KCuMgS$_{2}$ in P2/c by HSE06 -> computed lowest direct bandgap 3.71 eV, computed band gap with SOC 3.63 eV